First-principles data

According to DFT (PBEsol), the band of the Si-O stretch of O bonded to Hf and Si (one mode per cell) at the reacting site before the step O-H* + O-HfCl3* → (O)2HfCl2* + HCl (earlier: HfCl4 binds at O-H and loses Cl as HCl) on amorphous SiO2 with 4.1 OH per nm² (1.5 nm² cell) (remark: one small patch, and a learned potential made the glass) has a mean length of the stretching bonds of 1.599 Å.